Simulation summary

## rutile ZnF2 (space group P42/mnm), +0.8% biaxial strain in the (001) plane
PET-OMAD-S (machine-learned potential) results
strain energy Es: 0.593 meV/atom
average in-plane normal stress (+ tensile, − compressive): 1.004 GPa

## CrMn₂GaN (space group P4/mmm), ε_biax = -1% in the (001) plane
DFT (LDA) results
lattice parameter a: 3.677 Å
c lattice constant: 7.442 Å
ρ: 8.106 g cm⁻³
avg. NN distance rNN: 1.991 Å
shortest Cr nearest-neighbour distance: 1.839 Å
longest Cr bond length in the first coordination shell: 1.839 Å

## VO₂ (space group Fm3̄m)
DFT-PBE results
DOS within ~0.2 eV of EF: 0.687 states/eV per atom
Fermi-surface average of vF: 1.402 10⁵ m/s
spin polarization near the Fermi level: 100 %
G_VRH: 106.8 GPa
E_VRH: 281.7 GPa
largest atomic spin magnetic moment: 0.948 μ_B

## Sr₄Cr₆TeO₁₆ (space group C2)
PBE+U results
theoretical gap between occupied and unoccupied bands at the sampled k-points (may overestimate the band gap, reported as 0 below 0.1 eV): 1.23 eV

## CsY₂CuS₄ (space group Cmcm)
DFT-PBE results
remark: doubtful
mh* (harmonic average over directions): 0.696 m₀

## TaWCSi (space group R3m)
TPSS results
DOS within ~0.2 eV of EF: 0.710 states/eV per atom

## BaSrHfZrO₆ (space group Pmmm)
DFT-PBE results
electron effective mass: 0.51 m₀

## ZrSnTe4, sheet
hybrid DFT (HSE06) results
remark: doubtful: this k-mesh is coarse for a metal
WF: 5.38 eV

## MgTaInC (space group P6̄m2)
rev-vdW-DF2 results
remark: doubtful: it includes the strain energy of another functional's geometry
formation energy per atom: -0.06 eV/atom

## Ti₄NbN₅ (space group I4/m), ε_biax = -3% in the (001) plane
DFT-PBE results
strain energy Es: 42.03 meV/atom
average in-plane normal stress (+ tensile, − compressive): -24.61 GPa

## KBiZr₂O₆ (space group I4̄2m)
MACE-MPA-0 (machine-learned potential) results
volume per atom: 14.2 Å3/atom

## ZrWO₅ (space group I4mm)
DFT-PBEsol results
electron effective mass: 0.43 m₀

## B₂NAs (space group P4̄m2), ε_biax = +0.5% in the (110) plane
rSCAN results
volume per atom: 9.6 Å3/atom

## Ca4CSI2 (space group C2/m)
MACE-MPA-0 (machine-learned potential) results
volume per atom: 26.8 Å3/atom

## alpha-alane (AlH₃), -2.25% (101̄0) biaxial strain, out-of-plane dimension fixed
DFT-PBEsol results
avg. NN distance rNN: 1.711 Å
shortest Al nearest-neighbour distance: 1.708 Å
longest Al bond length in the first coordination shell: 1.721 Å

## AgH₄SbO₄ (space group P2/m), lattice fixed to that of AgH₄AsO₄
PBE+D3(BJ) results
avg. NN distance rNN: 1.255 Å
mean bond length between the Sb site and its 6 nearest neighbours: 2.293 Å

## InGa₃As₂Sb₂ (space group Amm2)
DFT-PBE results
bulk modulus: 48 GPa

## MnIrAl2 (space group P4/mmm)
DFT-PBEsol results
elastic stiffness constant C12: 82.92 GPa
elastic stiffness constant C13: 150.9 GPa
elastic stiffness constant C33: 312.1 GPa
elastic stiffness constant C44: 138.5 GPa
largest atomic spin magnetic moment: 1.619 μ_B
Poisson's ratio (Voigt–Reuss–Hill average): 0.269

## PbSi7C8 (space group P3m1), at 12 GPa
DFT (LDA) results
lattice parameter a: 3.083 Å
c lattice constant: 20.37 Å
ρ: 4.951 g cm⁻³
avg. NN distance rNN: 1.859 Å
shortest C nearest-neighbour distance: 1.793 Å
longest C bond length in the first coordination shell: 1.881 Å

## Zr3Ge3N8 (space group Imm2), +2% uniaxial strain along [001]
HSE06@PBE results
theoretical Eg (direct): 2.148 eV

## GaAlO₃ (space group Pm3̄m)
DFT-PBE results
ρ: 4.836 g cm⁻³
avg. NN distance rNN: 1.990 Å
lattice parameter a: 3.676 Å
mean bond length between the Ga site and its 12 nearest neighbours: 2.600 Å

## CaSi₆N₈ (space group Imm2)
PET-MAD-S 1.6 (machine-learned potential) results
bulk modulus: 137 GPa

## BeGeN₂ (space group P6̄m2)
r2SCAN+D3(BJ) results
remark: doubtful: it includes the strain energy of another functional's geometry
formation energy per atom: 0.36 eV/atom

## MgZn₇O₈ (space group R3m)
DFT-PBEsol results
remark: doubtful: it includes the strain energy of another functional's geometry
formation energy per atom: -1.63 eV/atom

## MgMn₇O₁₂ (space group R3̄)
PBE+U results
volume per atom: 10.4 Å3/atom

## Ba₂NiWSe₆ (space group Fm3̄m)
DFT-PBEsol results
ρ: 6.890 g cm⁻³
avg. NN distance rNN: 2.642 Å
lattice parameter a: 9.849 Å
mean bond length between the Se site and its 2 nearest neighbours: 2.462 Å

## ZnO (space group F4̄3m), ε_biax = +1% in the (111) plane
Tersoff (force field) results
lowest optical-branch frequency at the BZ center (negative for an imaginary mode): 651.5 cm^-1

## alpha-CsPbBr₃, -2.4% uniaxial strain parallel to [111]
DFT (LDA) results
strain energy Es: 0.753 meV/atom
axial stress under uniaxial loading (tensile positive): -0.252 GPa

## WOSe (space group P6̄m2)
hybrid DFT (HSE06) results
remark: doubtful: the step to a band edge, which was taken from another method's bands, may not hold here
theoretical band-gap energy: 0.00 eV

## zinc-blende ZnS (space group F4̄3m)
MACE-MPA-0 (machine-learned potential) results
energy relative to the R3m phase: -2.47 meV/atom

## Hf₂NbTiO₈ (space group P4̄2m)
DFT-PBE results
magnetic moment per atom: 0.08 μB/atom

## Sn₂C₃Si₃ (space group P3m1)
MACE-MPA-0 (machine-learned potential) results
G_VRH: 34.72 GPa
E_VRH: 92.78 GPa
elastic stiffness constant C11: 146.9 GPa
elastic stiffness constant C12: 66.74 GPa
elastic stiffness constant C13: 60.53 GPa
elastic stiffness constant C33: 183.0 GPa